Calculations on N incorporated on the O sublattice (N_O) in GaInO4Zn in P2/m (Ga and Zn ordered in rows, charge +1, spin 1, on the O site with 2 Ga and 2 Zn at a mean 1.99 Å, about Cs symmetry, nucleus: O with 2 Ga at 1.88 to 1.94 Å and 1 Zn at 2.05 Å, 2.83 Å from the atom with the most spin, mean of 2 alike) with DD-PBE0 on HSE06 geometries (remark: this charge is never the stable one) yield an isotropic hyperfine parameter a for ¹⁷O of -6.35 MHz, a uniaxial hyperfine constant b of the oxygen-17 nucleus (A∥ = a + 2b) of -4.87 MHz and a ∫(ρ↑ − ρ↓) dV over the atom's Voronoi cell of 0.056 electrons.
Calculations on Al–ligand bond cleavage on Al-terminated Al3Ti(110) (Al(N(CH3)2)I* → AlI* + N(CH3)2*) with harmonic transition-state theory on rev-vdW-DF2 (remark: this method missed its lab check on barriers) yield a log10 k_f(200 °C) in s⁻¹ of 3.0, a log10 k_f(300 °C) in s⁻¹ of 4.8, a log10 k_f(400 °C) in s⁻¹ of 6.1 and a log10 of the reverse rate coefficient in s⁻¹ per surface site at 300 °C, for unit coverages of the reacting species of 8.6.
Calculations on gaseous Se(iPr)Cl⁻ (doublet, anion of: chloro(isopropyl)selenium) with ωB97X-D3(BJ) yield a selenium–carbon distance (centre to ligand) of 1.957 Å, a Se–Cl interatomic distance of 2.853 Å and a C–Se–Cl angle of 89 °.
With ωB97X-D3(BJ), we obtain for gaseous FeCl(CO)⁺ (quintet, cation of: carbonylchloroiron) an ω_1 (harmonic, 6 modes in ascending order) of 18 1/cm, an ω_2 (harmonic, 6 modes in ascending order) of 255 1/cm, an ω_3 (harmonic, 6 modes in ascending order) of 268 1/cm, an ω_4 (harmonic, 6 modes in ascending order) of 269 1/cm, an ω_5 (harmonic, 6 modes in ascending order) of 516 1/cm and an ω_6 (harmonic, 6 modes in ascending order) of 2377 1/cm.
Calculations on the reaction Si-H + H2O → Si-OH + H2 of one molecule with one Si-H bond in amorphous SiC:H with a hydrogen content of 42 at.% (simulation cell Si40C44H60) (at one bond of length 1.49 Å chosen for a low saddle-point energy, nearest-neighbour distances of the attacked Si 1.49 Å (H) and 1.86, 1.90, 1.92 Å (C), leaving H coordinated to 1 Si) with PBE0-D3(BJ) on r²SCAN+rVV10 geometries (remark: barely checked against measurements; the glass is a bond-switching model; probably about 0.2 eV too low, to judge by coupled cluster on molecules) yield a barrier height ΔE‡ relative to the infinitely separated molecule and glass of 1.26 eV and an E_a (from the molecule's lowest state next to the bond) of 1.63 eV.
With HSE06 ΔSCF on r²SCAN+rVV10 geometries, we obtain for a Hf atom (in Cl3Hf; bonded to 3 Cl, and to 2 O of the surface) of the adsorbed product of the step O-H* + HfCl4 → O-HfCl3* + HCl on (OH + H)/Ge(100)-(2×1) (one pair per dimer, all OH on one side of the row) (areal coverage of 0.78 per square nanometer) (remark: not checked against measurements; the product may have lower forms; less sure, as electrons probably drifted into a level that the hole pulls down; less sure for a transition metal in a compound) a hafnium 4f7/2 core-electron binding energy shift (ΔCEBE) from Hf bonded to 4 Cl in gaseous HfCl4 of -2.86 eV.
Calculations on gaseous MoCl4(OiPr) (name: tetrachloro(isopropoxo)molybdenum) with ωB97M-V without VV10//ωB97X-D3(BJ) yield a μ_tot of 5.40 D.
Calculations on gaseous MnI2 (name: manganese diiodide) with ωB97M-V//ωB97X-D3(BJ) yield a Mn 3d character of the excess-electron orbital in the relaxed anion of 55 %, a Mn 4s character of the excess-electron orbital in the relaxed anion of 41 % and an rms radius of the anion orbital holding the extra electron after geometry relaxation of 1.7 Å.
With B2GP-PLYP-D3(BJ)//ωB97X-D3(BJ), we obtain for the gas-phase dissociative electron attachment e⁻ + AlF3(SMe2) → AlF3⁻ + Me2S (remark: not checked against measurements) a thermochemical onset at 0 K of 0.38 eV.
With r²SCAN+rVV10, we obtain for a parallel bilayer of PtS2 with its upper layer shifted 5/6 of the cell's long diagonal from AbC CaB stacking (sites lettered from the bottom, anions in capitals, AbC AbC is at 1/3) (remark: not checked against measurements) a relative energy with respect to AbC AbC stacking of 70.48 meV per unit cell and an interlayer gap Δz between the interfacial atomic planes of 3.421 Å.
With optB88-vdW//rev-vdW-DF2, we obtain for CCCCC/Ru(10-15) (remark: the same calculation in rev-vdW-DF2 missed its lab check) a formation energy relative to CH4(g) and H2(g) of 6.93 eV.
Calculations on gaseous Mo(CO)(PF3)⁺ (sextet, cation of: carbonyl(trifluorophosphine)molybdenum) with ωB97M-V//ωB97X-D3(BJ) (remark: a ground state's spin is unsure) yield an electronic energy difference E(quartet) − E(sextet) of 0.13 eV.
With HSE, we obtain for a vacancy of Si in β-Si3N4 in P63/m (charge 0, spin 1, about Cs symmetry, nucleus: N with 2 Si at 1.70 to 1.71 Å, with the most spin, mean of 2 alike) a principal component of A(¹⁴N) with the smallest absolute value of -6.62 MHz, a nitrogen-14 hyperfine interaction tensor eigenvalue with the middle absolute value of -7.34 MHz, a ¹⁴N HFC tensor principal value of greatest magnitude of 48.8 MHz and a core polarisation term of the ¹⁴N isotropic HFCC of -18.4 MHz.
With r²SCAN, we obtain for the vacancy-B pair (V_Si–B_Si) in 4H-CSi in P63mc (hexagonal–hexagonal Si site pair, spin magnetic moment per defect of 1 μB at charge 0 and 0 μB at charge -1) (remark: the same atoms are lower as another defect; may be a broken-symmetry spin state; the spin is unsure; such values missed their lab check) a full width at half maximum of the emission band at 0 K for electron capture at charge 0 of 0.39 eV.
With r²SCAN+rVV10, we obtain for SiPh(OMe)3 adsorbed on hydroxylated anatase TiO2(001), with 4.7 terminal OH per nm² (coverage 0.39 per nm², intact) (remark: not checked against measurements; the real surface's reconstruction is left out) a ΔE_ads (negative means binding) of -1.58 eV.
With a collision-limit estimate on ωB97M(2)//PBE0-D3(BJ), we obtain for the gas-phase reaction Cd(NH2)2 → Cd(NH2) + NH2 (remark: not checked against measurements) a log10 of the upper limit to the high-pressure-limit rate constant (s⁻¹) at 200 °C of -14.5, a log10 of the upper limit to the high-pressure-limit rate constant (s⁻¹) at 300 °C of -8.8 and a log10 of the upper limit to the high-pressure-limit rate constant (s⁻¹) at 400 °C of -4.9.
With r²SCAN, we obtain for the O-As pair (O_i–As_Si) in Si (charge +1, Cs symmetry, local vibrational mode: the highest of 2, an asymmetric Si-O-Si stretch) a change in harmonic vibrational frequency upon ¹⁸O labeling of the ¹⁶O atom of the defect of -52.1 1/cm.
Calculations on the P21/c monoclinic phase of HfO2 with Ti dopants occupying 6.25% of cation sites (ε_xx = ε_yy = -2% referred to the polar phase's (111) plane, this phase's own lowest-energy orientation, one SQS realization, Hf30Ti2O64) with r²SCAN+rVV10 (remark: the monoclinic phase is strongly distorted) yield a mean q_B(Ti) of 2.36 e, a mean q_B(Hf) of 2.72 e and a mean q_B(O) of -1.35 e.
Calculations on CH3CH2CH3 adsorbed on Si-terminated TiSi(210) (axes b < c < a) with rev-vdW-DF2 (remark: this method missed its lab check on binding energies) yield a Gibbs adsorption energy within the harmonic approximation at 200 °C and 10 Pa of 0.68 eV, a Gibbs adsorption energy within the harmonic approximation at 300 °C and 10 Pa of 0.90 eV and a Gibbs adsorption energy within the harmonic approximation at 400 °C and 10 Pa of 1.12 eV.
Calculations on an atomic O adsorbate on the (111)-oriented surface of Cu in Fm-3m (unreconstructed vicinal (557), A-type steps, 12.4 Å terraces, one O per 7.6 Å of step, O in an fcc site at the step, bound to 1 edge and 2 terrace Cu atoms) with GGA-PBEsol yield a Δz above the unrelaxed step-edge atoms of 1.10 Å, a lateral distance from the unrelaxed step edge (positive towards the lower terrace) of -1.39 Å and a d_min(O-Cu) of 1.87 Å.
Calculations on the reaction Si-O + CH3OH → Si-OCH3 + H-O of one molecule with one Si-O bond in glassy SiO2 (one site chosen for a low-lying TS, d(Si–O) = 1.64 Å, ∠Si–O–Si = 128°, 4 O on the attacked Si, 2 Si on the leaving O) with r²SCAN on r²SCAN+rVV10 geometries (remark: the same calculation in r2SCAN+rVV10 missed its lab check on reaction energies; a learned potential made the glass) yield an overall reaction energy from the free gas molecule and guest-free glass to the product (negative if downhill) of -0.40 eV.
Calculations on interstitial Al in C in Fd-3m with G₀W₀@r²SCAN + r²SCAN relaxation energies (remark: a lower state may be missing; the host's gap may be too narrow; not converged with the cell's size; not checked against measurements) yield an ε(0/+) − E_v of 2.45 eV.
Calculations on the gas-phase dissociative ionization e⁻ + ZnH(tBu) → Zn(tBu)⁺ + H + 2 e⁻ with ωB97M-V//ωB97X-D3(BJ) (remark: not checked against measurements) yield a thermochemical onset at 0 K of 9.81 eV.
With PW6B95-D3(BJ)//ωB97X-D3(BJ), we obtain for the gas-phase oxidative addition Rh(acac)(CO) + N2H4 → Rh(acac)(NH2)2(CO) (acac: acetylacetonate) (remark: the same calculation in ωB97M-V missed its lab check on activation energies; spin-contaminated) an activation enthalpy ΔH‡ at 298 K for the singlet pathway from isolated reactants of 39.9 kJ/mol.
With r²SCAN, we obtain for an O atom (bonded to 1 In and 3 Zn; 3.96 Å from the defect) at interstitial H (charge -1; as a hydroxyl; nearest metals Zn at 2.5 Å, Zn at 2.6 Å, In at 2.7 Å, In at 2.9 Å and Zn at 2.9 Å) in amorphous In-Ga-Zn oxide (In:Ga:Zn = 2:1:3) (remark: such values missed their lab check; a learned potential made the glass; it may ionize in a larger cell; metals trap two of the electrons, and in HSE06 such forms are almost never as stable as charge +1) an oxygen-17 quadrupolar coupling C_Q of -2.22 MHz and an EFG tensor asymmetry of 0.59.
Calculations on the surface reaction C2H5_ads → C2H4_ads + H_ads on single-crystal Co(0001) with harmonic transition-state theory on rev-vdW-DF2 (remark: this method missed its lab check on barriers) yield a log10 k_f(200 °C) in s⁻¹ of 11.8, a log10 k_f(300 °C) in s⁻¹ of 11.9, a log10 k_f(400 °C) in s⁻¹ of 12.1 and a log10 of the reverse rate coefficient in s⁻¹ per surface site at 300 °C, for unit coverages of the reacting species of 8.4.
With LAK on r²SCAN geometries, we obtain for a Zn atom (bonded to 4 O; 3.37 Å from the defect) at interstitial H (charge -1; as a hydroxyl; nearest metals Zn at 2.4 Å, In at 2.6 Å, In at 2.8 Å, In at 2.9 Å and In at 3.1 Å) in amorphous 5:1:6 indium-gallium-zinc oxide (remark: such values missed their lab check; a learned potential made the glass; metals trap two of the electrons, and in HSE06 such forms are almost never as stable as charge +1; includes a lasting rearrangement of the glass) a ⁶⁷Zn C_Q of 22.4 MHz.
Calculations on the gas-phase reaction Al(CH3)ClI → Al(CH3)Cl + I with a collision-limit estimate on r²SCAN-D4//PBE0-D3(BJ) with Lindemann falloff (remark: not checked against measurements) yield an upper-limit log10 k (k in s⁻¹) at 300 °C with 100 Pa of N2 as bath gas of -14.6.
With r²SCAN+rVV10, we obtain for a single Fe adatom on bare TiN(100) a shortest interatomic distance to N at the top of the lowest hopping barrier of 2.23 Å, a saddle-point height over the outermost atom of the clean surface, lowest-energy hopping path of 1.72 Å, a Bader charge at the transition state of the lowest-barrier hop of 0.07 e and a Hirshfeld spin moment (absolute value) of the diffusing adatom at the top of the lowest hopping barrier of 3.57 μ_B.
With r²SCAN+rVV10, we obtain for AlN (wurtzite), B content 8.33% of cation sites (ε = -2% (biaxial), (0001) film, Al44B4N48 SQS supercell, collective wurtzite-to-wurtzite inversion via the layered-hexagonal geometry) (remark: not checked against measurements) an energy barrier for polarization reversal of 527.4 meV per formula unit and a reaction energy of polarization switching, E_final − E_initial, without dopant rearrangement of 0.0 meV per formula unit.
Calculations on the gas-phase ion-pair formation e⁻ + Mo(cod)(CO)3 → Mo(CO)3⁻ + cod⁺ + e⁻ (cod: 1,5-cyclooctadiene) with B2GP-PLYP-D3(BJ)//ωB97X-D3(BJ) (remark: not checked against measurements) yield a thermochemical onset at 0 K of 9.76 eV.
Calculations on slip by 1/2[11-1] on (112) in FeAl in Pm-3m with RPBE on r²SCAN geometries (remark: not checked against measurements) yield a γ_usf with in-plane atomic positions held fixed and relaxation along the plane normal of 1051 mJ/m² and a generalised stacking fault energy at complete slip, with relaxation restricted to the normal direction of 517 mJ/m².